Crystal; System; Theory; Remark; Result
α-cristobalite SiO2(101) with 4.9 NH2 per nm²; "etch step (*O)SiF3 + HCl(g) → *OH + SiClF3(g) (HCl breaking the last Si-O back bond; once the site has reacted with 2 HF), 1.63 nm² cell"; HSE06-D3(BJ)//r2SCAN+rVV10; "not checked against measurements; the surface is metastable, as it has a lower form"; "E_rxn (non-interacting products minus non-interacting reactants) 0.73 eV; ΔE on going from isolated reactants to isolated products at the preferred site among those tested 0.49 eV; energy of the adsorbed products relative to the separated reactants 0.27 eV"
elementary step NH3* → NH2* + H* on NH-covered Ir(211) with 9.1 preadsorbed NH per nm²; 1.09 nm² cell; rev-vdW-DF2; "not checked against measurements; the layer rearranges into a higher form than its reference, and a lower one may exist"; ΔE of reaction with adsorbates at infinite separation 0.45 eV
adsorbed SiH2I2 → adsorbed SiHI2 + adsorbed H on Co/Si-terminated CoSi(100) bearing 0.6 iPr-dad ligands per nm²; 1.56 nm² cell, iPr-dad: 1,4-diisopropyl-1,4-diazabutadiene; RPBE//rev-vdW-DF2; "not checked against measurements; an adsorbed state may be short-lived; it may split as it lands"; ΔE of reaction with adsorbates at infinite separation -0.05 eV
the reaction cyclo[CH2CH2CH2CHCH]* → cyclo[CH2CH2CHCHCH]* + H* on Si/Ti-terminated Ti5Si3(0001); -; r2SCAN+rVV10//rev-vdW-DF2; "not checked against measurements; run without spin, with rev-vdW-DF2's change with spin added; the program warned about an electronic state"; ΔE of reaction with adsorbates at infinite separation -0.88 eV
otherwise H-covered Ge(001)-2×1; "reaction PHC(CH3)3* → PH2* + CH2C(CH3)2(g) (β-hydride elimination; the group's β H atom goes to the P atom that bore the alkyl) at the two atoms of one dimer (Ge-PHC(CH3)3 and Ge-H), 2.56 nm² cell"; HSE06-D3(BJ)//r2SCAN+rVV10; not checked against measurements; "net reaction energy to the desorbed, separated products 1.32 eV; energy of reaction to the adsorbed products (desorption not included) 1.05 eV; energy cost of desorbing the gaseous product from the surface 0.27 eV"
otherwise H-covered Si(001)-2×1 with unrebonded SB steps; "reaction BH2* + H* → BH* + H2(g) (elimination from an adsorbed fragment; the group's H leaves with the other site's H) at two neighbouring atoms of a step's edge (Si-BH2 and Si-H), 4.73 nm² cell"; r2SCAN+rVV10; "not checked against measurements; other bonds change too; the path's product lies well above the lowest"; "net reaction energy to the desorbed, separated products 2.41 eV; energy of reaction to the adsorbed products (desorption not included) 2.37 eV; energy cost of desorbing the gaseous product from the surface 0.04 eV"
BOC(CH3)(CHC(CH3)(O))* → acac* + B* on the Rh(100) surface; acac: acetylacetonate; rev-vdW-DF2; not checked against measurements; ΔE of reaction with adsorbates at infinite separation 0.23 eV
H abstraction from HCOOH* forming HCOO* and H* on Ru(0001) functionalized with 2.5 acac per nm²; 1.59 nm² cell, acac: acetylacetonate; optB88-vdW//rev-vdW-DF2; not checked against measurements; ΔE of reaction with adsorbates at infinite separation -1.37 eV
reaction Hf(CH3)2Cp2* + H* → Hf(CH3)2(Cp)* + CpH* on Hf/N-terminated HfN(100); -; r2SCAN+rVV10//rev-vdW-DF2; "this method puts whole depositions too far uphill; an adsorbed state has a lower form, perhaps behind a barrier"; ΔE of reaction with adsorbates at infinite separation -1.43 eV
the reaction Ni(PF3)2* → Ni(PF3)* + PF3* on Al-terminated NiAl(100); -; optB88-vdW//rev-vdW-DF2; this method puts whole depositions too far uphill; ΔE of reaction with adsorbates at infinite separation -1.32 eV
reaction CH3CH* → CH2CH* + H* on Al-terminated D023-ZrAl3(110); -; rev-vdW-DF2; not checked against measurements; ΔE of reaction with adsorbates at infinite separation 0.49 eV
CH3OH* → CH3* + OH* on C6H6/Mo(321) (C6H6 precoverage = 1.2 nm⁻²); 1.67 nm² cell; optB88-vdW//rev-vdW-DF2; not checked against measurements; ΔE of reaction with adsorbates at infinite separation -2.24 eV
F/NH-terminated β-Si3N4(0001) (6.0 F/nm², 6.0 NH/nm²); "etch step (*N)2SiF2 + H2O(g) → (*N)SiF2(OH) + *NH (H2O breaking the Si-N back bond; once the site has reacted with 1 HF; the site also has a dative bond to *NH2), 1.50 nm² cell"; HSE06-D3(BJ)//r2SCAN+rVV10 with a CCSD(T) cluster correction; "not checked against measurements; other bonds change too"; ΔE (separated reactants → product) -1.10 eV
methyl-terminated OSG (SiCOH) with Me/Si = 1.0 (Si22C22O33H66 cell); reaction Si-CH3 + CH3OH → Si-OCH3 + CH4 of one molecule with one Si-CH3 bond, at one 1.84 Å bond picked for a low transition state, with the attacked Si bonded to 3 O and 1 C, and the leaving C to 3 H and 1 Si at angles of 111°, 111° and 112° to the bond; PBE0-D3(BJ) on r2SCAN+rVV10 geometries; "the same calculation in r2SCAN+rVV10 missed its lab check on reaction energies; the glass is a bond-switching model"; reaction energy E_rxn (w.r.t. the isolated molecule and bare glass, by-product outgassed, negative if downhill) -1.08 eV
hydroxylated rutile-SnO2(110) carrying 4.7 terminal OH nm⁻² and 4.7 bridging OH nm⁻²; "reaction O-H* + O-Sn(iPr)(NMe2)2* → (O)2Sn(iPr)(NMe2)* + HNMe2 (later ligand exchange; following O-H* + Sn(iPr)(NMe2)3 → O-Sn(iPr)(NMe2)2* + HNMe2; the grafted Sn is bonded to one O of the surface), 1.29 nm² cell"; HSE06-D3(BJ)//r2SCAN+rVV10; "not checked against measurements; sensitive to the slab's thickness"; "net reaction energy to the desorbed, separated products 0.26 eV; energy of reaction to the adsorbed products (desorption not included) -0.63 eV; energy cost of desorbing the gaseous product from the surface 0.90 eV"
reaction Si3H8* → SiH3SiH2* + SiH3* on Si-terminated PtSi(011) (axes b < a < c) precovered with 6.3 Cl per nm²; 1.58 nm² cell; rev-vdW-DF2; "not checked against measurements; the surface itself rearranges"; ΔE of reaction with adsorbates at infinite separation -0.05 eV
bare amorphous Al2O3; "etch step *OH + *OH → *O + H2O(g) (H2O forming from OH and a neighbouring OH; once the site has reacted with 2 HF), at a site with one O that starts bonded to H at 0.97, Al at 1.86 and Al at 1.87 Å, whose 0.97 Å bond breaks, 1.11 nm² cell"; r2SCAN+rVV10; "not checked against measurements; one patch of a glass that a learned potential made; the initial surface may have a lower form"; "rxn energy (to sep. products) 1.77 eV; ΔEr with products still adsorbed 1.27 eV"
(01-12)-oriented InF3 surface; "ligand transfer F* + AlCl(CH3)2 → Cl* + AlF(CH3)2, which hands Cl to a top In atom (originally bonded to 6 F; already with 2 Cl in place of as many F), 1.17 nm² cell"; rev-vdW-DF2//r2SCAN+rVV10; "not checked against measurements; the ligand ends on another atom"; energy of the separated products relative to the separated reactants -0.30 eV
Sc2O3 glass; reaction Sc-O + HF → Sc-F + H-O of one molecule with one Sc-O bond, mean over 3 typical bonds; r2SCAN+rVV10; "this method missed its lab check on reaction energies; a learned potential made the glass; the search is unsure in glasses with a metal; many such bonds gave no path; at some sites the attacked bond doesn't fully break; at some sites it includes a lasting rearrangement of the glass"; ΔE_rxn (vs. free molecule + empty glass, negative = favourable) -0.37 eV
InGaZnO4 glass; reaction Ga-O + HCl → Ga-Cl + H-O of one molecule with one Ga-O bond, mean over 3 typical bonds; PBE0-D3(BJ) on r2SCAN+rVV10 geometries; "the same calculation in r2SCAN+rVV10 missed its lab check on reaction energies; a learned potential made the glass; the search is unsure in glasses with a metal; many such bonds gave no path; at some sites the attacked bond doesn't fully break; at some sites it includes a lasting rearrangement of the glass"; ΔE_rxn (vs. free molecule + empty glass, negative = favourable) 1.19 eV
reaction Ta((CH3)3CN)(HN(CH3)2)(NH2)* → Ta((CH3)3CN)(NH2)* + HN(CH3)2* on N-terminated ε-TaN(10-11); -; optB88-vdW//rev-vdW-DF2; this method puts whole depositions too far uphill; ΔE of reaction with adsorbates at infinite separation -0.45 eV
reaction Al(C2H5)2(Cp)* → Al(C2H5)2* + (Cp)* on Al/Ru-terminated RuAl(110); -; optB88-vdW//rev-vdW-DF2; "this method puts whole depositions too far uphill; an adsorbate's ring lies on the surface, and has nearly left its metal"; ΔE of reaction with adsorbates at infinite separation -0.22 eV
CH3CCHC(CH3)O* → CH3C(O)CHCCH2* + H* on η2-CuAl(001) (Al/Cu-terminated, axis convention b < c < a); -; r2SCAN+rVV10//rev-vdW-DF2; not checked against measurements; ΔE of reaction with adsorbates at infinite separation 0.18 eV
HfSi(210) surface reaction CH3CH2CH2CH2* → CH3CH2CH2CH* + H* (Si-terminated slab, cell edges b < c < a); -; r2SCAN+rVV10//rev-vdW-DF2; not checked against measurements; ΔE of reaction with adsorbates at infinite separation -0.33 eV
amorphous GeS2; reaction Ge-S + HCl → Ge-Cl + H-S of one molecule with one Ge-S bond, at one 2.35 Å bond picked for a low transition state, with the attacked Ge bonded to 2 S, and the leaving S to 2 Ge at an angle of 83° to the bond; r2SCAN on r2SCAN+rVV10 geometries; "the same calculation in r2SCAN+rVV10 missed its lab check on reaction energies; a learned potential made the glass; the attacked bond doesn't fully break"; ΔE_rxn (vs. free molecule + empty glass, negative = favourable) -0.47 eV
hydroxylated monoclinic HfO2(-111) with 2.3 terminal and 2.3 bridging OH/nm²; reaction O-H* + FeCp2 → O-Fe(C5H5)* + CpH (first ligand exchange), 1.31 nm² cell; r2SCAN+rVV10; "not checked against measurements; the path was followed in a higher electronic state"; "reaction energy ΔE, separated reactants → adsorbed products (before desorption) 0.66 eV; energy cost of desorbing the gaseous product from the surface 0.12 eV"
TiN(111) where the next N layer is entirely NH; reaction N-H* + BCl3 → N-BCl2* + HCl (first ligand exchange), 0.93 nm² cell; RPBE//r2SCAN+rVV10; not checked against measurements; "reaction energy with both reactants and products at infinite separation -0.15 eV; reaction energy ΔE, separated reactants → adsorbed products (before desorption) -0.19 eV; energy cost of desorbing the gaseous product from the surface 0.03 eV"
the reaction Si2H6* → 2 SiH3* on Si-terminated NiSi2(111) precovered with 15.6 Ni per nm²; 1.15 nm² cell; r2SCAN+rVV10//rev-vdW-DF2; "not checked against measurements; the surface itself rearranges; an adsorbate has partly split"; ΔE of reaction with adsorbates at infinite separation -1.05 eV
the reaction SiH3OC(CH3)(CHC(CH3)(O))* → acac* + SiH3* on Ni/Si-terminated NiSi(010) (axes b < a < c); acac: acetylacetonate; rev-vdW-DF2; "not checked against measurements; a lower, chelated state may have been missed; a pose with a barely broken bond is lower"; ΔE of reaction with adsorbates at infinite separation -0.41 eV
Na2Si2O5 glass; reaction Na-O + H2 → Na-H + H-O of one molecule with one Na-O bond, at one 2.23 Å bond picked as typical, with the attacked Na bonded to 5 O, and the leaving O to 1 Si and 3 Na at angles of 97°, 97° and 134° to the bond; r2SCAN+rVV10; "this method missed its lab check on reaction energies; a learned potential made the glass; other bonds change too; the search is unsure in glasses with a metal; the attacked bond doesn't fully break"; ΔE_rxn (vs. free molecule + empty glass, negative = favourable) 1.62 eV
amorphous Si40O70 cell representing SiOₓ at x = 1.75; reaction Si-Si + HCl → Si-Cl + H-Si of one molecule with one Si-Si bond, at one 2.38 Å bond picked as typical, with the attacked Si bonded to 3 O and 1 Si, and the leaving Si to 3 O and 1 Si at angles of 107°, 108° and 118° to the bond; r2SCAN+rVV10; "this method missed its lab check on reaction energies; the glass is a bond-switching model"; ΔE_rxn (vs. free molecule + empty glass, negative = favourable) 0.12 eV
H atom transfer from adsorbed SiHF2 to the Si-terminated Mo5Si3(110) surface, leaving SiF2*; -; optB88-vdW//rev-vdW-DF2; not checked against measurements; ΔE of reaction with adsorbates at infinite separation -0.03 eV